Computed values

DFT (LDA) run on tetragonal Ti4CN (I-4m2), (100) face, 6.2 Å thin film finished: workfunction = 3.6 eV
DFT-r2SCAN run on Zr2Ir (I4/mcm), (101) surface, 10.6 Å film finished: workfunction = 3.7 eV
DFT-PBEsol run on monoclinic TiHfGe2Si2 (C2), (100) face, 8.7 Å thin film finished: workfunction = 4.1 eV
DFT-PBE run on triclinic Al4Li9 (P-1), (110) face, 4.3 Å thin film finished: workfunction = 3.0 eV
DFT-PBEsol run on trigonal Ti2NCl (P-3m1), (10-10) face, 7.9 Å thin film finished: workfunction = 4.6 eV
r2SCAN+D3(BJ) run on SrSi2 (strontium disilicide), slab cut parallel to the (001) plane, about 8 Å thick, with lead in place of the outermost silicon finished: workfunction = 3.7 eV
DFT-PBEsol run on tetragonal Ni2CoSi6 (I4/mmm), (100) face, 7.6 Å thin film finished: workfunction = 5.0 eV
DFT-PBEsol run on orthorhombic NiPdGe2 (Pmn21), (100) face, 3.6 Å thin film finished: workfunction = 4.9 eV